DFT results

We ran HISS on Mn6Fe6Co2Ni in Cm (remark: doubtful: it includes the strain energy of another functional's geometry) and found that its ΔH<sub>mix</sub> relative to Mn<sub>2</sub>Fe<sub>2</sub>Ni (R3m) and Mn<sub>2</sub>Fe<sub>2</sub>Co (R3m) is -23.45 meV atom⁻¹.